Simulation summary

Fe4As4Te3Se (space group P1, No. 1) by DFT-PBEsol -> conduction-band effective mass 1.12 m_e
Li2ThBr6 (space group P-31m) by MVS (remark: doubtful) -> conduction-band effective mass 7.88 m_e
NiV2F12 (space group P-1, No. 2), freestanding sheet, 1 layer by HISS (remark: doubtful) -> conduction-band effective mass 8.50 m_e
LiZnCdGaSe4 (space group I-4, No. 82) by DFT-HSE06 -> conduction-band effective mass 0.17 m_e
Pb3SnTe3S (space group Cm, No. 8) by DFT-r2SCAN -> conduction-band effective mass 0.18 m_e
zinc tantalate (space group C2/m, No. 12) by DFT-r2SCAN (remark: doubtful) -> conduction-band effective mass 0.93 m_e
SnTeS4 (space group C2/m, No. 12), freestanding sheet, 5 layers by r2SCAN+D3(BJ)-ATM+SOC (remark: doubtful) -> conduction-band effective mass 0.40 m_e
germanium diiodide (space group R-3m, No. 166), freestanding sheet, 2 layers by DFT (LDA) -> conduction-band effective mass 0.22 m_e
BeTlCl3 (space group C2/m, No. 12) by vdW-DF2 -> conduction-band effective mass 0.59 m_e
scandium tantalate (space group Pmn21, No. 31) by mTASK -> conduction-band effective mass 0.95 m_e
CrTe2I (space group C2/m, No. 12), freestanding sheet, 2 layers by HSE06+D3(BJ) -> conduction-band effective mass 0.44 m_e
CsRbIn2O2 (space group Cm, No. 8) by TASK -> conduction-band effective mass 0.63 m_e